| Compound | Space group | Functional | Remark | Mixing energy relative to LiGaO₂ and LiAlO₂ in the R-3m structure [meV atom⁻¹] |
|---|---|---|---|---|
| monoclinic Ga₂AlLi₃O₆ | No. 12 | MS2 | doubtful: it includes the strain energy of another functional's geometry | 7.673 |